Calculations on CuAsS2 in Pnma with r2SCAN+rVV10 yield a bulk modulus B of 46 GPa.
With r2SCAN, we obtain for cubic ordered Cu3Ta0.5Nb0.5Se4 in F-43m, cubic a bulk modulus B of 38 GPa.
Calculations on trigonal Fe2O(CO3)2 in P321, trigonal with r2SCAN+U yield a bulk modulus B of 11 GPa.
Calculations on hexagonal CeCdTl in P63/mmc, hexagonal with r2SCAN yield a bulk modulus B of 53 GPa.
Calculations on filled skutterudite Co4GaSb12 with r2SCAN yield a bulk modulus B of 91 GPa.
With r2SCAN, we obtain for tetragonal BaPtCuSb2 in P4/nmm, tetragonal a bulk modulus B of 77 GPa.
Calculations on trigonal V4Pt2CN in P-3m1, trigonal with r2SCAN yield a bulk modulus B of 249 GPa.
Calculations on tetragonal NiGaS2 in P-4m2, tetragonal with r2SCAN yield a bulk modulus B of 90 GPa.